Q: What does DFT-HSE06 give for Hf2ZrNiPd3As4 (Pm, monoclinic)?
A: The calculated band gap is 0.00 eV.

Task: estimate the DFT-HSE06 result for ZnNiGe2O6 (C2/c).
Answer: calculated band gap 3.69 eV